hexagonal gallium mononitride (P6_3mc), cleavage fracture on a (10-10) plane decorated with B_Ga substitutional defects, wurtzite structure, 1.51 B per nm² or 1 per 4 primitive cells of the plane, neutral cell, cut between atomic planes 1.84 Å apart, with Ga and N outermost on both sides / DFT (r2SCAN) (remark: on a k-mesh that may miss the band edges) / calculated energy gap Eg with the separation across the cleavage plane rigidly increased by 0.25 Å 2.14 eV / calculated energy gap Eg with the separation across the cleavage plane rigidly increased by 0.45 Å 1.97 eV / calculated energy gap Eg with the separation across the cleavage plane rigidly increased by 0.65 Å 1.76 eV / calculated energy gap Eg with the separation across the cleavage plane rigidly increased by 0.9 Å 1.49 eV / calculated energy gap Eg with the separation across the cleavage plane rigidly increased by 1.4 Å 1.06 eV / calculated energy gap Eg with the separation across the cleavage plane rigidly increased by 2.2 Å 0.76 eV
SrF2 (Fm-3m), cleavage on the (111) plane, fluorite-type structure, cut between atomic planes 1.67 Å apart, with F outermost on both sides / DFT (r2SCAN) (remark: on a k-mesh that may miss the band edges) / calculated energy gap Eg with the separation across the cleavage plane rigidly increased by 0.15 Å 7.54 eV / calculated energy gap Eg with the separation across the cleavage plane rigidly increased by 0.3 Å 7.47 eV / calculated energy gap Eg with the separation across the cleavage plane rigidly increased by 0.41 Å 7.41 eV / calculated energy gap Eg with the separation across the cleavage plane rigidly increased by 0.45 Å 7.39 eV / calculated energy gap Eg with the separation across the cleavage plane rigidly increased by 0.6 Å 7.30 eV / calculated energy gap Eg with the separation across the cleavage plane rigidly increased by 0.8 Å 7.19 eV